LCBOP (force field) gives a nanosheet of carbon (C) (uniaxially strained in-plane by +2.4%, normal to a shortest lattice vector) (remark: without LO-TO splitting) a highest optical phonon frequency at Γ of 1484 cm⁻¹.